| compound | symmetry | system | method | remark | activation energy for V-vacancy-mediated diffusion at equilibrium under V-rich conditions, referenced to the most stable site [eV] | equilibrium activation energy for diffusion by the N vacancy mechanism, relative to its most stable site (V-rich limit) [eV] | equilibrium activation energy for diffusion by the V vacancy mechanism, relative to its most stable site (N-rich limit) [eV] | activation energy for N-vacancy-mediated diffusion at equilibrium under N-rich conditions, referenced to the most stable site [eV] |
|---|---|---|---|---|---|---|---|---|
| vanadium(III) nitride | No. 187 | solute In atoms, chemical potentials bounded by the elemental phases or spontaneous vacancy formation, competing compounds not considered | optB86b-vdW on r2SCAN geometries | the same calculation in r2SCAN missed its lab check; a structure wasn't relaxed in its final electronic state; this route is in doubt | 6.63 | 7.25 | 3.90 | 15.46 |